Computed values

With GFN1-xTB (tight binding), we obtain for 3R-MoS2 (R3m) (+1.5% biaxial strain in the (0001) plane) (remark: doubtful: it relaxed to a cell whose proportions differ from the given one's by over 8%) a computed E_g^dir of 1.217 eV.
With HSE06@PBE, we obtain for TlBiS2 (R-3m) (at 2 GPa) a computed E_g^dir of 0.698 eV. Experiment gives TlBiS2 (R-3m) at ambient pressure a band gap of 0.4 eV.
With revPBE, we obtain for ordered K₀.₅Li₀.₅TaO₃ (#146) (1.5 GPa) a computed E_g^dir of 2.887 eV.
Calculations on ZrTi₂O₆ (#71) (using the Hf₂ZrO₆ cell parameters) with GGA-PBEsol yield a computed E_g^dir of 1.281 eV.